{"compound": "amorphous InGaZnO4 of low density (5.53 g/cm³)", "system": "O atom (bonded to 3 In and 1 Zn; 3.85 Å from the defect) at an O vacancy (charge 0; the missing O was bonded to 4 In; nearest metals In at 2.0 Å, In at 2.1 Å, In at 2.5 Å, In at 2.5 Å and Ga at 3.5 Å)", "method": "HSE06 on r2SCAN geometries", "remark": "such values missed their lab check; a learned potential made the glass", "quadrupole coupling C_Q of ¹⁷O [MHz]": 0.91}